According to r²SCAN, the (10-1) surface of MgGe(PO4)2 in C2/m (ending in O over 3 O, from the bulk band edges) has an E_vac − E_VBM of 8.83 eV.
According to r2SCAN+rVV10, monoclinic CrGeS3 in P2_1/m has a monolayer electron affinity of 5.42 eV, a monolayer thickness between outermost atomic centers of 5.74 Å, a lattice strain on going from bulk to free-standing monolayer of 0.0 %, a bulk layer spacing d of 8.70 Å and a min. interlayer contact length of 3.68 Å.
At the HSE06 level, a (100) slab of orthorhombic SrCaZnSb2 in Cmc2_1 (top layer SrCaZnSb2, then SrCaZnSb2, from the bulk band edges) shows an E_vac − E_VBM of 3.77 eV.
According to HSE06, an Al_Li center in monoclinic LiAlSi2O6 in C2/c has an ε(2+/+) − E_v of 5.34 eV, an E_c − ε(2+/+) of 2.20 eV, an ε(+/0) − E_v of 5.52 eV, an E_c − ε(+/0) of 2.02 eV, an ε(0/2−) − E_v of 6.34 eV and an E_c − ε(0/2−) of 1.20 eV.
At the r²SCAN level, the (10-2) surface of BiTa3O9 in P21/m (ending in 2 O over 2 O and O) shows a surface formation energy of 0.77 J/m2.
At the r2SCAN+rVV10 with HSE06 band edges level, an O_As center in monoclinic Cd2Ge2As3P in C2 (4c lattice site at (0.25, 0.26, 0.72) in reduced coordinates) (remark: further charges may be stable) shows a zero-phonon line (ZPL) for hole capture at q = 0 of 0.42 eV, a reorganization energy for hole capture by the q = 0 defect of 0.43 eV, an average phonon energy for hole capture in charge state 0 of 13 meV, a S (Huang–Rhys, lower bound) for h⁺ capture at q = 0 of 33.5 and a classical activation energy for non-radiative capture of a hole by the defect with charge 0 of 0.00 eV.
At the HSE06 level, a v_As center in triclinic Ag2VO2(AsO4) in P-1 (remark: further charges may be stable) shows an ε(+/0) − E_v of 0.22 eV, an E_c − ε(+/0) of 2.69 eV, an ε(0/−) − E_v of 1.21 eV, an E_c − ε(0/−) of 1.70 eV, an ε(−/2−) − E_v of 1.40 eV and an E_c − ε(−/2−) of 1.50 eV.
According to r2SCAN+U+rVV10, a (010) slab of monoclinic MnSO3·3H2O (top layer O (out of O2H), then H, H, OH (out of O2H) and S, from the bulk band edges) has an electron affinity (EA) of 1.06 eV.